DFT results

DFT (r2SCAN) run on Hf₃Ni₅ in Cmcm finished: K0 = 177 GPa
DFT (r2SCAN) run on LiCuIn₄ in I4/mcm finished: K0 = 50 GPa
DFT (r2SCAN) run on Li2HfWO6 in R3 finished: K0 = 127 GPa
r²SCAN+rVV10 run on Sr₂HfS₄ in Pbam finished: K0 = 60 GPa
r²SCAN+rVV10 run on lithium orthotantalate in P2/c finished: K0 = 105 GPa
DFT (r2SCAN) run on CaPd₄Sb₂ in P4₂/mnm finished: K0 = 111 GPa
r²SCAN+U run on Ba2Nd2Fe4O11 in Cmmm finished: K0 = 159 GPa
r²SCAN+rVV10 run on Ag₂ZnSiTe₂Se₂ in C2 finished: K0 = 53 GPa
DFT (r2SCAN) run on Ta₃NbC₄ in Cmmm finished: K0 = 333 GPa
r²SCAN+U run on Ca2MnF6 in P-3m1 finished: K0 = 97 GPa
DFT (r2SCAN) run on Zr₂₆AuP₂₇ in Fm3̄m finished: K0 = 139 GPa
DFT (r2SCAN) run on SrMg₈Ga₄ in I4/mmm finished: K0 = 46 GPa
DFT (r2SCAN) run on Fe3Ga2Si4 in Cmcm finished: K0 = 188 GPa
DFT (r2SCAN) run on Ba₂PtSn₆ in P3̄m1 finished: K0 = 33 GPa
r²SCAN+rVV10 run on Hg₄Se₃S in P3₂21 finished: K0 = 24 GPa
DFT (r2SCAN) run on MgAl₂GeN₄ in I4̄2m finished: K0 = 189 GPa
DFT (r2SCAN) run on Ti5NbC3 in C2/m finished: K0 = 154 GPa
DFT (r2SCAN) run on HfZnAl in Cmmm finished: K0 = 113 GPa
r²SCAN+rVV10 run on Dy₁₀Sn₃Sb₃ in P6̄2m finished: K0 = 73 GPa
DFT (r2SCAN) run on Ca₂AgSbO₆ in P2₁/c finished: K0 = 110 GPa
DFT (r2SCAN) run on Sr₂(PO₄)I in P2₁/c finished: K0 = 33 GPa
r²SCAN+rVV10 run on Na₃Mg₄Sn₄ in Immm finished: K0 = 34 GPa
DFT (r2SCAN) run on ZnIn₂SnP₄ in I4̄2m finished: K0 = 71 GPa
DFT (r2SCAN) run on LaNi₂Zn₃ in P6/mmm finished: K0 = 106 GPa
DFT (r2SCAN) run on Sc₁₅ZrMo₈O₄₈ in P1 finished: K0 = 185 GPa
r²SCAN+D4 run on Bi2OSe2 in P4/nmm finished: K0 = 63 GPa
r²SCAN+rVV10 run on La3PtSn in Pnma finished: K0 = 52 GPa
r²SCAN+rVV10 run on AgZn₆InTe₈ in P4̄2m finished: K0 = 50 GPa
r²SCAN+rVV10 run on Pd₃S₂ in R32 finished: K0 = 121 GPa
DFT (r2SCAN) run on SrCu₁₁ in I4₁/amd finished: K0 = 114 GPa
DFT (r2SCAN) run on Mg₇CrO₂(O₂)₇ in P1 finished: K0 = 146 GPa
DFT (r2SCAN) run on LiPtGa₂ in Fm3̄m finished: K0 = 121 GPa